Calculated properties

| Compound | Symmetry | Case | Method | Remark | Surface energy γ [J m-2] | experiment |
|---|---|---|---|---|---|---|
| (010) orthorhombic Co1 Cu1 Si2 surface | Pmc2₁ | d_slab = 11.3 Å | MACE-MPA-0 (machine-learned potential) | - | 1.43 | - |
| AlB3N2P2 | Cm | (010) surface, 6.1 Å film | PBE+D3 | doubtful: it includes the strain energy of another functional's geometry | 0.90 | - |
| (0001) alpha-quartz silica surface | P3₂21 | d_slab = 5.5 Å | DFT (PBEsol) | - | 2.39 | SiO2 (quartz, P3121): mean surface energy 0.78 J/m² (powder) |
| (101̄0) trigonal Al3 As1 In3 P3 Sb2 surface | P31m | d_slab = 12.6 Å | DFT-LDA | doubtful: it includes the strain energy of another functional's geometry | 0.43 | - |
| (001) orthorhombic V1 W2 surface | Fmmm | d_slab = 13.0 Å | PET-OMAD-S (machine-learned potential) | - | 3.27 | - |
| Ni | Fm-3m | (111) surface, 22.3 Å film | EAM (force field) | - | 1.44 | Ni (Fm-3m): mean surface energy 1.86 J/m² (in ultra high vacuum or helium) |
| (001) rutile vanadium dioxide surface | P4₂/mnm | d_slab = 5.6 Å | DFT-LDA | - | 1.56 | - |
| (110) tetragonal Be1 O2 Zn1 surface | I4̄2d | d_slab = 6.0 Å | DFT (PBEsol) | - | 1.24 | - |
| (100) Cu3Ti-type Cu₃Sn surface | - | d_slab = 6.4 Å | DFT (r2SCAN) | - | 1.01 | - |
| (001) orthorhombic Ce1 Fe1 Ni1 Si1 surface | Cmcm | d_slab = 6.0 Å | DFT (PBE) | doubtful | 1.71 | - |
| Ru4CoNiAl6 | Cmmm | (010) surface, 12.4 Å film | DFT (PBEsol) | - | 2.48 | - |
| hcp Rh | P63/mmc | (0001) surface, 6.5 Å film | rSCAN | doubtful: it includes the strain energy of another functional's geometry | 2.17 | - |
| (001) rock-salt yttrium bismuthide surface | - | d_slab = 15.8 Å | DFT (PBEsol) | doubtful: it includes the strain energy of another functional's geometry | 0.60 | - |
| (010) orthorhombic ordered NbAs₀.₅P₀.₅ surface | Imm2 | d_slab = 3.4 Å | DFT (PBE) | - | 1.81 | - |
| (110) cubic lanthanum hexaboride surface | Pm3̄m | d_slab = 8.8 Å | AM05 | doubtful: it includes the strain energy of another functional's geometry | 3.15 | - |
| (010) monoclinic Bi1 Sb3 Se3 Te3 surface | Cm | d_slab = 4.2 Å | DFT (PBE) | - | 0.14 | - |
| TiSiC2 | P3m1 | (11-20) surface, 8.0 Å film | DFT (PBE) | - | 1.92 | - |
| (101̄0) rhombohedral C2 Cr1 Ti1 surface | R3̄m | d_slab = 3.4 Å | DFT (PBE) | doubtful | 2.60 | - |
| TiNbRu4Al2 | R-3m | (10-10) surface, 6.2 Å film | DFT (PBE) | doubtful: it includes the strain energy of another functional's geometry | 2.67 | - |
| (010) orthorhombic ordered Sn₀.₅Si₀.₅O₂ surface | Cmmm | d_slab = 16.1 Å | LAK | doubtful: it includes the strain energy of another functional's geometry | 1.48 | - |
| (100) tetragonal Fe1 La1 Si1 surface | P4/nmm | d_slab = 8.1 Å | MACE-MPA-0 (machine-learned potential) | - | 1.16 | - |
| (010) orthorhombic ordered Hf₀.₅Zr₀.₅O₂ surface | Cmmm | d_slab = 13.8 Å | PET-OMat-S (machine-learned potential) | - | 0.88 | - |
| (100) monoclinic Al4 F3 N3 surface | C2 | d_slab = 16.4 Å | DFT (PBEsol) | doubtful: it includes the strain energy of another functional's geometry | 1.85 | - |
| (112̄0) hexagonal lithium arsenide surface | P6/mmm | d_slab = 11.3 Å | DFT (PBE) | - | 0.52 | - |